formula, system, functional, remark, result
perovskite BaZrO3 with 2 N for O and 1 O vacancy in 8 formula units, "lowest arrangement found, stress-free, space group Pm, pseudocubic axes a ≤ b ≤ c", r2SCAN+rVV10, not checked against measurements, "length of lattice vector a 4.194 Å; lattice parameter b 4.196 Å; lattice constant c 4.214 Å; unit-cell volume per formula unit (V/Z) 74.16 Å³; ⟨B–X–B⟩ angle (B = octahedral cation, X = bridging anion) 173.3 deg; maximum deviation of the cell angles from 90° 0.1 deg"
amorphous-Al2O3/β-Ga2O3(-201) stack, O atom (bonded to 3 Al at 1.73 to 1.86 Å; 2.4 Å from the defect's centre; 2.7 Å into the amorphous Al2O3 from the interface) at an O vacancy (charge 0; 4.4 Å into the amorphous Al2O3 from the interface) in a stack, PBEsol ΔSCF on HSE06 geometries, atoms' shifts narrowly missed their lab check; one small model of the interface; the glass has partly ordered; includes this model's interface dipole, total O 1s core-level shift referenced to the mean line of defect-free β-Ga2O3 0.13 eV; initial-state part of the O 1s shift (relative to the mean line inside the β-Ga2O3 without the defect) -0.45 eV; final-state (screening) part of the O 1s shift (relative to the mean line inside the β-Ga2O3 without the defect) 0.58 eV
bare amorphous InGaZnO4, "one impact of a neutral 5 eV H atom, incident along the normal, aimed at a point 0.1 Å from the highest In atom, on a line that passes 1.69 Å from O at the top and 0.10 Å from In 1.2 Å below the top, slab at 0 K, depths below the host's highest atom, negative above it", r2SCAN molecular dynamics, "one trajectory, not a mean; a learned potential made the glass", projectile kinetic energy at 12.4 fs 4.84 eV; projectile kinetic energy at 14.5 fs 4.81 eV; projectile kinetic energy at 16.6 fs 4.75 eV
"hydroxylated monoclinic HfO2(-111), with 2.3 terminal OH, 2.3 bridging OH and 2.3 H2O per nm²", "C atom (in C9H21O3Ti; bonded to 3 H and C; one of 6 alike) of the adsorbed product of the step O-H* + Ti(OiPr)4 → O-Ti(OiPr)3* + iPrOH, coverage 0.76 per nm²", r2SCAN ΔSCF on r2SCAN+rVV10 geometries, "its lab check passed, but had no case like this; the product may have lower forms", binding energy Eb of the carbon 1s level with respect to the vacuum level of the surface without adsorbates (calibrated to one measured line) 289.61 eV